HgTe (F-43m), (110) surface, 6.9 Å film by MS2 -> electron affinity (EA) 4.2 eV; vs experiment: HgTe (F-43m): electron affinity = 5.5 eV
Ga6TeSe5, sheet by BLYP (remark: doubtful) -> electron affinity (EA) 3.8 eV
Ge2 Si3 Sn1 (P3m1), (11-20) face, H-terminated 4.1 Å slab by PBE -> electron affinity (EA) 3.0 eV
CaMg2Bi2 (P-3m1), (11-20) surface, 4.7 Å film by PBEsol -> electron affinity (EA) 3.3 eV
Ge1 Si3 (Pmn2_1), (100) face, H-terminated 7.8 Å slab by PBE -> electron affinity (EA) 3.2 eV
rutile tin dioxide, (100) face, 4.8 Å slab by LDA -> electron affinity (EA) 6.6 eV; vs experiment: SnO2 (P42/mnm): electron affinity = 4.3 eV
As2 S1 Te2 (C2/m), (010) face, 3.9 Å slab by PBE -> electron affinity (EA) 4.2 eV
Ge2 Li1 N3 (Cmc2_1), (110) face, 4.8 Å slab by HSE06+D3(BJ) -> electron affinity (EA) 2.7 eV
Ga2 In2 S1 Se1 Te2, atomically thin sheet by PBE+D3(BJ) -> electron affinity (EA) 4.3 eV
Mg3 O5 Zn2 (I4/mmm), (110) face, 4.2 Å slab by PBE -> electron affinity (EA) 2.8 eV
Cd5 Se3 Te2 (Imm2), (100) face, 6.8 Å slab by PBE -> electron affinity (EA) 4.0 eV
cubic BaF2 (Fm-3m), (111) surface, 10.8 Å film by PBE -> electron affinity (EA) 1.2 eV
Cd2AsBr (P3m1), (11-20) surface, 4.5 Å film by PBE -> electron affinity (EA) 3.7 eV
Al2 As1 In1 P2 (P3m1), (11-20) face, 8.0 Å slab by PBE -> electron affinity (EA) 4.1 eV
S3 Se1 Sn2 (Imm2), (110) face, 5.2 Å slab by PBE+D3(BJ) -> electron affinity (EA) 4.6 eV
S4 Se4 Sn2 Ti1 Zr1, atomically thin sheet by HSE06 (remark: doubtful) -> electron affinity (EA) 6.0 eV